First-principles data

## sapphire (Al<sub>2</sub>O<sub>3</sub>), vacancy-H pair (V<sub>Al</sub>–H<sub>i</sub>), charge -1, spin 1/2, about C1 symmetry, nucleus: Al with 6 O at 1.84 to 1.99 Å, 1.87 Å from the atom with the most spin
HSE results
aluminum-27 nuclear quadrupole coupling eQV_zz/h: -1.94 MHz
η<sub>Q</sub>: 0.39
spin-up minus spin-down electron count in the atom's Voronoi cell: -0.004 electrons
atomic s spin population ρ<sub>s</sub> (PAW sphere): -0.002 electrons
l = 1 component of the spin population in the atom's PAW sphere: -0.004 electrons

## AlN, O-vacancy pair (O<sub>N</sub>–V<sub>Al</sub>), charge -1, spin 1/2, about C1 symmetry, nucleus: Al with 4 N at 1.87 to 1.90 Å, 1.87 Å from the atom with the most spin
DD-PBE0 on HSE06 geometries results
aluminum-27 nuclear quadrupole coupling eQV_zz/h: 3.72 MHz
spin-up minus spin-down electron count in the atom's Voronoi cell: 0.000 electrons